First-principles data

crystal  symmetry  method  magnetic moment [μB/atom]
Ag  Im3̄m  r2SCAN+rVV10  0.00
Ac₄O₃I₄  Pmm2  rev-vdW-DF2  0.00